Calculated properties

When In_Si at the C-core 90° Shockley partial in the basal plane of CSi (P63mc, #186) (4H polytype, Burgers vector 1/3⟨1-100⟩, line along ⟨11-20⟩, glide plane (0001), core structure: glide set, with the single-period reconstruction, one defect per 12.3 Å of line) is calculated with r2SCAN (remark: this method missed its lab check in Si), the defect–dislocation interaction energy, attraction counted as positive, Fermi energy 0.51 eV above the valence band edge is 1.12 eV and the defect–dislocation interaction energy, attraction counted as positive, Fermi energy 2.07 eV above the valence band edge is 1.12 eV.